With RPBE on rescaled PBEsol geometries, we obtain for adsorbed atomic H on the (111) surface of Cu (space group Fm-3m) (unreconstructed, with the A step (close-packed, with a square microfacet), on the vicinal (557) surface with terraces 12.4 Å wide, one H per 7.6 Å of step, with H at the step, in an hcp hollow, bonded to 2 Cu of the step's edge and 1 Cu of the terrace) (remark: not checked against measurements) an energy relative to the most stable terrace site of -0.06 eV.